When carbon replacing oxygen in alpha-silver gallate [#166] (host decomposition products as atomic reservoirs) is calculated with r2SCAN with HSE06 band edges (remark: further charges may be stable), the defect formation energy with EF halfway between the VBM and CBM is 8.67 eV.